DFT results

Task: estimate the DFT (r2SCAN) result for Ag (Fm-3m) (remark: doubtful).
Answer: near-Fermi-level density of states (DOS, window half-width ≈ 0.2 eV) 0.259 states/eV per atom

Q: What does DFT (PBE) give for cubic PtGeAs (F-43m, no. 216)?
A: The near-Fermi-level density of states (DOS, window half-width ≈ 0.2 eV) is 0.482 states/eV per atom, the average Fermi velocity is 7.601 10⁵ m/s, the G_Hill is 25.00 GPa, the Hill-averaged Young's modulus is 70.12 GPa, the c11 is 163.0 GPa and the c12 is 97.87 GPa.

Task: estimate the vdW-DF-C09 result for orthorhombic SrRuO3 (Cmcm, no. 63).
Answer: near-Fermi-level density of states (DOS, window half-width ≈ 0.2 eV) 0.585 states/eV per atom and relative total energy (Imma phase taken as zero) 31.62 meV per atom

Task: estimate the DFT (PBEsol) result for VNbSe4 (Cmmm) (+2% biaxial strain in the (001) plane).
Answer: near-Fermi-level density of states (DOS, window half-width ≈ 0.2 eV) 0.748 states/eV per atom, spin polarization near the Fermi level 16.83 %, maximum atom-resolved spin moment 0.574 μ_B, E(ε) − E(0) 9.257 meV per atom and mean biaxial stress (tension positive) 3.411 GPa